Compound  Method  Remark  Energy change on adsorbing an isolated atom on the surface (negative if bound) [eV]
single Ag adatom on 1 ML pseudomorphic Ag/Mo(110)  RPBE  the same calculation in r2SCAN+rVV10 missed its lab check on metal adatoms; the clean slab's structure differs between functionals; the added element's arrangement is assumed  -1.713
single W adatom on Nb(1 ML, pseudomorphic)/Ta(110)  PBEsol  the same calculation in r2SCAN+rVV10 missed its lab check on metal adatoms; the added element's arrangement is assumed  -6.723
single Co adatom on 1 ML pseudomorphic Co/Cu(111)  PBEsol  the same calculation in r2SCAN+rVV10 missed its lab check on metal adatoms; the added element's arrangement is assumed  -5.055
one copper adatom on a 1×1 commensurate rhodium overlayer two atomic layers thick on Ru(0001)  RPBE  the same calculation in r2SCAN+rVV10 missed its lab check on metal adatoms; the program warned about an electronic state; the added element's arrangement is assumed  -2.629
lone H ad-atom directly on GaN(10-10), with no layer in between  rev-vdW-DF2  not checked against measurements  -3.016
a single Pt adatom on Pt(110)  r2SCAN+rVV10  this method missed its lab check on metal adatoms; the slab's magnetism may be an artefact  -5.866
one ruthenium atom adsorbed on a 1T-phase SnS2 monolayer  rev-vdW-DF2  the same calculation in r2SCAN+rVV10 missed its lab check on metal adatoms; functionals disagree on its spin  -5.659
single Cu adatom on Pd(1 ML, pseudomorphic)/W(110)  r2SCAN+rVV10  this method missed its lab check on metal adatoms; the added element's arrangement is assumed  -3.188
isolated Ru adatom on Ag(110)  RPBE  the same calculation in r2SCAN+rVV10 missed its lab check on metal adatoms; the adatom is metastable, as it's lower once it enters or rearranges the surface  -2.760
single Mo adatom on Co(0001) with Ta in a quarter of its top layer  RPBE  the same calculation in r2SCAN+rVV10 missed its lab check on metal adatoms; the added element's arrangement is assumed  -4.539
Ir adatom (single) on Ir(111), top layer Ir_3Ag in composition  r2SCAN+rVV10  this method missed its lab check on metal adatoms; the added element's arrangement is assumed  -6.034
a single Co adatom on Pd(111)  RPBE  the same calculation in r2SCAN+rVV10 missed its lab check on metal adatoms; the slab's magnetism may be an artefact  -3.050
isolated H adatom on Ni(100)  r2SCAN+rVV10  not checked against measurements  -2.956
isolated Ru adatom on Rh(111)  PBEsol  the same calculation in r2SCAN+rVV10 missed its lab check on metal adatoms; functionals disagree on its spin  -5.356
single H adatom supported on a WSe2 monolayer sheet  PBEsol  not checked against measurements  -1.012
a single Si adatom on bare Si(100), with buckled dimers (p(2×2))  r2SCAN+rVV10  not checked against measurements  -4.242